DFT results

| compound | symmetry | method | remark | result |
|---|---|---|---|---|
| LiHg2TlTe4 | Ama2, #40 | r²SCAN | - | calculated E_gap 0.2 eV |
| Ta4VMo | Amm2, #38 | MACE-MPA-0 (machine-learned potential) | without LO-TO splitting | highest Γ-point phonon frequency 193 cm^-1 |